Calculated properties

The (100) surface of SmCuSb2 [P4/nmm] (4.3 Å film) was studied in PBEsol+SOC, where its net magnetic moment μ equals 1.44 μ_B/atom.

Within WC, a cubic MnFeAl₂(110) slab [Fm3̄m, No. 225] (4.1-Å-thick slab) is found to have a net magnetic moment μ of 1.14 μ_B/atom.

monoclinic In₂MnZr₂Se₆ [C2/m, No. 12] was studied in r2SCAN, where its net magnetic moment μ equals 0.45 μ_B/atom.

Within LDA, a hexagonal UPtIn(101̄0) slab [P6̄2m, No. 189] (18.9-Å-thick slab) is found to have a net magnetic moment μ of 0.73 μ_B/atom.

The (10-10) surface of Hf2Mn3Ga [P63/mmc] (12.7 Å film) was studied in r2SCAN+rVV10, where its net magnetic moment μ equals 1.37 μ_B/atom.

monoclinic Cr₂Cu₂SbS₆ [C2/m, No. 12] was studied in r2SCAN, where its net magnetic moment μ equals 0.45 μ_B/atom.

A slab model of the (100) surface of EuZnSbF (ca. 8 Å thick, outermost antimony exchanged for arsenic) was studied in PBEsol, where its net magnetic moment μ equals 1.75 μ_B/atom.

A slab model of the (001) surface of Pd₄Ni (film thickness ~9 Å, {100}-oriented with respect to the parent cubic axes, Au in place of the outermost Pd) was studied in LDA, where its net magnetic moment μ equals 0.24 μ_B/atom.

monoclinic LaCu₂F₆ [C2/m, No. 12] was studied in WC, where its net magnetic moment μ equals 0.11 μ_B/atom.

a cubic Mn₂Rh₆B(111) slab [Fm3̄m, No. 225] (13.4-Å-thick slab) was studied in r2SCAN, where its net magnetic moment μ equals 1.06 μ_B/atom.

Within r2SCAN, monoclinic Ni₂V₂O₇ [C2/c, No. 15] (remark: not the ground state) is found to have a net magnetic moment μ of 0.36 μ_B/atom.

a hexagonal Gd₂O₂S(101̄1) slab [P3̄m1, No. 164] (11.8-Å-thick slab) was studied in HISS, where its net magnetic moment μ equals 2.80 μ_B/atom.

a dhcp FeH(112̄0) slab [P6₃/mmc, No. 194] (5.2-Å-thick slab) was studied in r2SCAN, where its net magnetic moment μ equals 1.37 μ_B/atom.

Within rVV10, an isolated sheet of monoclinic Mo₂VSe₅Te [Cm, No. 8] (2 ML) is found to have a net magnetic moment μ of 0.09 μ_B/atom.

GdScSb [P4/nmm] was studied in PBEsol+SOC, where its net magnetic moment μ equals 2.32 μ_B/atom.

Within PBEsol, a tetragonal Ti₅Co₃Al₂(110) slab [P4/mmm, No. 123] (6.1-Å-thick slab) is found to have a net magnetic moment μ of 0.00 μ_B/atom.